Task: estimate the HSE06 ΔSCF on r2SCAN+rVV10 geometries result for a surface Mg atom (bonded to 5 O, and to N of the adsorbate; 0.1 Å above the adsorbate-free surface's top heavy atom; one of 2 alike) beside intact adsorbed N2H4 on clean MgO(100) slab (adsorption density 0.71 nm⁻²).
Answer: ΔE_B(Mg 2p3/2) relative to the substrate line 0.67 eV